Sc4GeSe3 (Cmmm, No. 65) / DFT-r2SCAN / formation energy per atom: -1.66 eV/atom
HfRh2Ag (P4/mmm) / DFT-r2SCAN / formation energy per atom: -0.56 eV/atom